When substitutional Ga on the Ge site (next to 4 Ge) in ordered Ge0.75Si0.25 in P63mc, #186 (1 in every 24 substituted) is calculated with GGA-PBEsol, the substitution energy E_sub is 0.12 eV.
When the (001) surface plane of yttrium phosphide (YP) in Fm-3m, #225 (d_slab = 11.2 Å) is calculated with DFT-LDA, the electron work function is 4.26 eV.
We ran GGA-PBE on a neutral vacant O site (4-fold site) in ordered Zr0.75Ti0.25O2 in I-42m, #121 (24-atom supercell, referenced to the pure elements) and found that its formation energy E_f is 5.49 eV.
When the (100) surface plane of Ni4 Pd1 in C2/m, #12 (d_slab = 10.8 Å) is calculated with MEAM (force field), the surface energy per unit area is 1.79 J m-2.
When substitutional Ta on the Hf site in ordered Hf0.5Ti0.5O2 in P21212, #18 (1 in every 4 substituted) is calculated with MACE-MPA-0 (machine-learned potential), the substitution energy E_sub is 1.65 eV.
When substitutional Pb on the Ag site (site 2 of 2) in Ag3 Cu3 N2 in P-4m2, #115 (1 in every 12 substituted) is calculated with GGA-PBE, the substitution energy E_sub is 0.37 eV.
When S2 Si1 Ta2 in R-3m, #166 is calculated with PBE+D3(BJ), the a-axis lattice constant is 3.503 Å, the cell parameter along the c axis is 25.66 Å, the mass per unit volume is 8.295 g cm⁻³, the average distance from each atom to its closest neighbor is 2.500 Å and the average interlayer spacing is 8.553 Å.
When the (10-10) surface plane of zirconium nitride (ZrN) in P63/mmc, #194 (d_slab = 11.0 Å) is calculated with r2SCAN meta-GGA, the mean density of states in a window of roughly ±0.2 eV centred on E_F is 0.376 states/eV per atom.
We ran GGA-PBEsol on substitutional P on the O site in a sheet of tin dioxide (SnO2) (dopant: P, 12.5%) (remark: doubtful: the cells may be in different spin or electronic states, so their differences needn't come from the stated change) and found that its electron work function is 6.68 eV.
We ran GGA-PBE on substitutional vanadium on the Ta site in C3 Ta1 Ti1 W1 in I4mm, #107 (1 in every 5 substituted) and found that its a-axis lattice constant is 3.095 Å, its cell parameter along the c axis is 13.16 Å, its mean dopant–neighbour distance over the 6 closest atoms is 2.159 Å and its relative change in volume per atom is -1.307 %.
When a neutral O vacancy (site 1 of 2) in HfZrSi2O8 in I-4m2 (36-atom cell, from the pure elements) is calculated with MACE-MPA-0 (machine-learned potential), the formation energy E_f is 5.63 eV.
We ran GGA-PBEsol on the (001) surface plane of B1 gallium nitride (d_slab = 6.3 Å) and found that its average distance from each atom to its closest neighbor is 2.089 Å, its geometric slab thickness excluding atomic radii is 4.234 Å and its shortest interatomic distance is 2.066 Å.